Task: estimate the ωB97X-D3(BJ) result for the vapor-phase ligand metathesis of HfH2(CH3O)2 with BH3 giving HfH3(CH3O) and BH2OCH3.
Answer: r(Hf–H) for the bond formed in the first product 1.87 Å, Hf–H Mayer bond order in the first product (new bond) 0.96, q_Hirshfeld(Hf) in product 1 0.73 e, newly formed B–O bond distance in product 2 1.34 Å, MBO(B–O) for the new bond in the second product 1.38 and Hirshfeld (stockholder) charge on the second product's B atom 0.19 e